formula	symmetry	case	method	remark	result
splitting of surface-bound MoN into adsorbed molybdenum and nitrogen atoms on Mo(111)	-	-	RPBE//rev-vdW-DF2	-	E_TS − E_IS, with the adsorbed reactant as initial state 0.80 eV
amorphous InZnO_x (In/Zn = 1/2)	-	O atom (neighbours Zn at 2.09 Å (which has 4 O), In at 2.12 Å (5 O), Zn at 2.12 Å (4 O), In at 2.14 Å (6 O); 2.45 Å from the defect) at an O vacancy holding one H (charge +1; as H on metal; the missing O was bonded to 1 In and 2 Zn; nearest metals Zn at 1.9 Å, In at 2.0 Å, Zn at 2.0 Å, In at 3.2 Å and Zn at 3.3 Å)	HSE06 ΔSCF on r2SCAN geometries	not checked against measurements; a learned potential made the glass; without the cell's charged background, about 0.2 eV higher per unit of positive charge	O 1s chemical shift in binding energy, referenced to the average of all O sites in the defect-free film 0.25 eV
Cu	Fm-3m	Al-B pair (Al on Cu's site and interstitial B), 108-site supercell, 3.17 Å apart, sharing 3 host neighbours, B beside 6 Cu	DFT-r2SCAN	not checked against measurements; the lone B has another site of nearly the same energy; may not be converged with the k-mesh	binding energy (positive for attraction) -0.012 eV
gaseous HfF2(NMe2)2	-	name: bis(dimethylamido)difluorohafnium	ωB97X-D3(BJ)	-	r(Hf-F) (center to ligand) 1.940 Å; min. Hf-N distance (centre to ligand) 2.015 Å; longest center-to-ligand Hf–N distance 2.021 Å; F–Hf–F interatomic angle 112 °; smallest fluorine–hafnium–nitrogen angle 108 °; widest F–Hf–N angle 111 °
otherwise Cl-terminated Si(001)-(2×1)	-	reaction GeH2(g) → GeH2* (addition to dangling bonds; the Ge atom bridges the two sites) at the two atoms of one dimer (bare Ge and bare Ge), 2.36 nm² surface cell	RPBE//r2SCAN+rVV10	not checked against measurements	product energy referenced to the separated reactants -1.89 eV
cubic aluminum arsenide	F-43m	cleavage fracture on (110) planes, separated between two adjacent mixed Al–As layers, originally 2.01 Å apart	DFT-r2SCAN	-	rigid-body separation energy E_sep at a crack opening of 0.15 Å 0.068 J m⁻²; rigid-body separation energy E_sep at a crack opening of 0.3 Å 0.236 J m⁻²; rigid-body separation energy E_sep at a crack opening of 0.45 Å 0.463 J m⁻²; rigid-body separation energy E_sep at a crack opening of 0.6 Å 0.718 J m⁻²; rigid-body separation energy E_sep at a crack opening of 0.66 Å 0.823 J m⁻²; rigid-body separation energy E_sep at a crack opening of 0.8 Å 1.066 J m⁻²
reaction 16 TiAl(s) + TiCpCl3(g) → 8 TiAl2(s) + 3/2 TiCl2(s) + 5/2 TiH2(s) + 5 TiC(s)	-	-	RPBE//rev-vdW-DF2	this method missed its lab check, putting depositions too far uphill	ΔE_el for the reaction -7.57 eV; ΔG_rxn (200 °C, each gas at 1 bar) -6.26 eV; ΔG_rxn (300 °C, each gas at 1 bar) -5.89 eV; ΔG_rxn (400 °C, each gas at 1 bar) -5.53 eV
a-WO3 with 4.1 OH/nm² (W native oxide model)	-	reaction HfCp2Cl2 → Hf(C5H5)2Cl* + Cl* (HfCp2Cl2 = dichlorobis(cyclopentadienyl)hafnium), cell footprint 1.46 nm², gas pressure set to 10 Pa	transition-state theory on rev-vdW-DF2//r2SCAN+rVV10	this method missed its lab check on sticking probabilities; a lower path may exist; one patch of a glass that a learned potential made; with estimated vibrations	log10 of the first-order rate constant for reaction of the adsorbed species, in s⁻¹, at 250 °C 8.8
180° wall between polar domains on the (10-10) plane of wurtzite Al0.926Ca0.037Si0.037N	-	IDB*-type inversion domain wall (zigzag), one random occupation of a 216-site cell	r2SCAN+rVV10	not checked against measurements	domain-wall energy 233 mJ/m²; mean areal energy barrier for flat-wall motion over one step 541 mJ/m²
gaseous SiH3(nBu)	-	name: butylsilane	r2SCAN-D4//ωB97X-D3(BJ)	not checked against measurements	IE_v 10.00 eV; adiabatic ionization energy (AIE) 9.18 eV
nitrided SiO2 on Si(110)	-	Si atom (bonded to 1 O at 1.62 Å, 1 N at 1.75 Å and 2 Si at 2.30 to 2.38 Å; 1.8 Å from the defect's centre; 0.8 Å into the Si from the interface) at an N dangling bond (backed by two Si) (charge 0; spin moment 1 μB; 0.2 Å into the Si from the interface) in a stack	HSE06 ΔSCF	atoms' shifts narrowly missed their lab check; one small model of the interface; the mean of any spin-split line; the defect has rebonded away from its first site; the frozen core made Si's shifts 12% too large in test molecules	Si 2p binding energy minus its mean over interior atoms of the silicon without the defect 1.31 eV
bixbyite In2O3	Ia-3	Li on In's site, on the In site with 6 O neighbours at a mean 2.19 Å, net spin 1 μB at charge +1 and 0 μB at charge 0	DFT-r2SCAN	the same atoms are lower as another defect; the host also self-traps holes; from an extrapolated curve; such barriers missed their lab check, and real ones can be far lower	classical activation energy for hole capture at charge 0, from the CC diagram 0.03 eV; E_b (Marcus), hole capture, q = 0 0.06 eV
a 5-layer stack of WSe2 in AbA CaC BcB CbC BcB stacking	-	sites lettered from the bottom, anions in capitals	DFT (LDA)	not checked against measurements	calculated bandgap energy 0.93 eV
hydroxylated monoclinic ZrO2 (-111) surface with a bridging OH density of 4.5 nm⁻²	-	reaction [C5H7O2]* + Ru(tmm)(CO)3 → [C5H7O2]Ru(tmm)(CO)2* + CO (Ru(tmm)(CO)3 = tricarbonyl(trimethylenemethane)ruthenium) at a full inhibitor layer of acetylacetone (enol) (bound by Hacac + OH* → C5H7O2* + H2O; 3.0 per nm²), 1.33 nm² supercell	r2SCAN+rVV10	not checked against measurements; from a constrained structure, not a true saddle	energy of the transition state with respect to the separated reactants 4.55 eV; activation barrier from the adsorbed state 5.02 eV
alpha-quartz GeO2	P3121	interstitial H	DFT-r2SCAN	-	unpaired-spin count for q = +1 0.0; unpaired-spin count for q = 0 1; unpaired-spin count for q = -1 0.0
Ag	Fm-3m	adsorbed atomic Cl on the (111) surface, unreconstructed, with the B step (close-packed, with a triangular microfacet), on the vicinal (332) surface with terraces 13.2 Å wide, one Cl per 8.6 Å of step, with Cl at the step, in an fcc hollow, bonded to 2 Ag of the step's edge and 1 Ag of the terrace	DFT-PBEsol	converged only to about 0.04 eV	work-function shift Δφ with respect to the clean surface 0.34 eV